Ga3SbN4 in Cm, #8 by PBEsol => E_f -0.1 eV atom⁻¹
NbV3O8 in C2/m by PBE (remark: doubtful: it includes the strain energy of another functional's geometry) => E_f -2.4 eV atom⁻¹
Ga5AlAs6 in Pm, #6 by PBEsol => E_f -0.3 eV atom⁻¹
Zr3TaSe8 in P2/m by PBE (remark: doubtful: it includes the strain energy of another functional's geometry) => E_f -1.2 eV atom⁻¹
ordered Mg0.5Hg0.5Se0.5Te0.5 in R3m, #160 by PBEsol => E_f -0.6 eV atom⁻¹
zinc thiogallate in I-42m, #121 by r2SCAN+D3(BJ) => E_f -0.9 eV atom⁻¹
V3Re2B in P4132, #213 by PBE => E_f -0.2 eV atom⁻¹
GeSiN2O in P1, P1 order with 62% unlike pairs by PBE => E_f -1.1 eV atom⁻¹
Zr8FeCo3 in C222 by PBE => E_f -0.2 eV atom⁻¹
YInBN3 in C2/m, #12 by PBE (remark: doubtful: it includes the strain energy of another functional's geometry) => E_f -0.2 eV atom⁻¹
Sr4Cd4Pb3Te3 in Cm, #8 by PET-OMAD-S (machine-learned potential) => E_f -0.6 eV atom⁻¹
indium(III) telluride, isolated sheet by PBE+D4 => E_f -0.2 eV atom⁻¹
Pd2AuBi in Fm-3m, #225 by PBEsol => E_f -0.2 eV atom⁻¹
ordered Mg0.5Zn0.5O in R-3m, #166 by r2SCAN+D4 (remark: doubtful: it includes the strain energy of another functional's geometry) => E_f -2.4 eV atom⁻¹
CsSrBr3 in Pnma by LDA (remark: doubtful: it includes the strain energy of another functional's geometry) => E_f -2.3 eV atom⁻¹
ordered Sn0.5625Si0.4375 in Cm, #8 by r2SCAN => E_f 0.1 eV atom⁻¹
Ti4WC5 in R-3m, #166 by MACE-MPA-0 (machine-learned potential) => E_f -0.7 eV atom⁻¹
Sr2AlBiO6 in P4/mmm, #123 by vdW-DF2 => E_f -2.4 eV atom⁻¹
ordered Ga0.5Al0.5As0.5Sb0.5 in R3m, #160 by PW91 => E_f -0.3 eV atom⁻¹
K4AgAuBiSb in Cm, #8 by SevenNet-0 (machine-learned potential) => E_f -0.4 eV atom⁻¹
BaAlBO3F2 in P-62c, #190 by PBEsol => E_f -3.2 eV atom⁻¹
Li4MoO4 in I4/m, #87 by LDA (remark: doubtful: it includes the strain energy of another functional's geometry) => E_f -2.1 eV atom⁻¹
InBN2 in P-6m2 by LDA => E_f 0.9 eV atom⁻¹
Co2Pt5RuSi8 in Cm, #8 by LDA (remark: doubtful: it includes the strain energy of another functional's geometry) => E_f -0.7 eV atom⁻¹